Simulation summary

PBEsol+DMFT run on In3AlAs4 (Cm), Ti substituting for Al (site 2 of 2), 1 in 6 finished: maximum long-time d-shell magnetic moment in the paramagnetic phase = 1.010 μ_B, maximum short-time (τ = 0) d-shell moment = 1.614 μ_B
PBEsol+DMFT run on Zr4TiZn (Cmmm), (010) surface, 12.9 Å film finished: maximum long-time d-shell magnetic moment in the paramagnetic phase = 0.325 μ_B, maximum short-time (τ = 0) d-shell moment = 1.692 μ_B, quasi-particle mass in units of the bare band mass = 1.052
PBEsol+DMFT run on Fe₃Ni₂₀B₆ (Fm3̄m), neutral Oᵢ, 29-site supercell finished: maximum long-time d-shell magnetic moment in the paramagnetic phase = 2.600 μ_B, maximum short-time (τ = 0) d-shell moment = 2.818 μ_B
PBEsol+DMFT run on Ni₆AgBi (P4/mmm) finished: maximum long-time d-shell magnetic moment in the paramagnetic phase = 0.240 μ_B, maximum short-time (τ = 0) d-shell moment = 0.998 μ_B, quasi-particle mass in units of the bare band mass = 2.059
PBEsol+DMFT run on LaRh3In4 (Im-3m) finished: maximum long-time d-shell magnetic moment in the paramagnetic phase = 0.147 μ_B, maximum short-time (τ = 0) d-shell moment = 1.200 μ_B, quasi-particle mass in units of the bare band mass = 1.137
PBEsol+DMFT run on Cs3PdH5 (P4/mbm) finished: maximum long-time d-shell magnetic moment in the paramagnetic phase = 0.000 μ_B, maximum short-time (τ = 0) d-shell moment = 0.663 μ_B
PBEsol+DMFT run on WPt₆Cu (P4/mmm), Co_Pt (next to 4 Cu and 8 Pt), 1-in-24 replacement finished: maximum long-time d-shell magnetic moment in the paramagnetic phase = 1.835 μ_B, maximum short-time (τ = 0) d-shell moment = 1.976 μ_B
PBEsol+DMFT run on CoPd₂Al₃ (1 1 0) (P4/mmm), 6.2 Å thin film finished: maximum long-time d-shell magnetic moment in the paramagnetic phase = 0.416 μ_B, maximum short-time (τ = 0) d-shell moment = 1.391 μ_B, quasi-particle mass in units of the bare band mass = 1.411
PBEsol+DMFT run on ZrMnP (Pnma) finished: maximum long-time d-shell magnetic moment in the paramagnetic phase = 1.636 μ_B, maximum short-time (τ = 0) d-shell moment = 2.438 μ_B
PBEsol+DMFT run on Ta₂Mn₃Si (101̄0) (P6₃/mmc), 8.3 Å thin film finished: maximum long-time d-shell magnetic moment in the paramagnetic phase = 3.069 μ_B, maximum short-time (τ = 0) d-shell moment = 3.328 μ_B
PBEsol+DMFT run on TiIrSi (Pnma), neutral Vac_Si, 24-site supercell finished: maximum long-time d-shell magnetic moment in the paramagnetic phase = 0.152 μ_B, maximum short-time (τ = 0) d-shell moment = 1.597 μ_B
PBEsol+DMFT run on BaIrRhB2 (I-4m2) finished: maximum long-time d-shell magnetic moment in the paramagnetic phase = 0.019 μ_B, maximum short-time (τ = 0) d-shell moment = 1.206 μ_B, quasi-particle mass in units of the bare band mass = 1.018